Compound; Case; Method; Remark; log10 θ_eq of the intact molecule at 400 °C, neglecting reactions
a-SiO2 with an OH site density of 4.1 sites/nm²; "MoCl5 adsorbed on a full inhibitor layer of trimethoxy(phenyl)silane (bound by SiPh(OMe)3 + H* → SiC8H11O2* + CH4O; 2.1 per nm²), less one molecule per cell,, 1.45 nm² cell, gas at 10 Pa"; transition-state theory on optB88-vdW//r²SCAN+rVV10; "not checked against measurements; one patch of a glass that a learned potential made; the reference layer relaxed to a lower form; the slab has a lower form; with estimated vibrations"; -3.6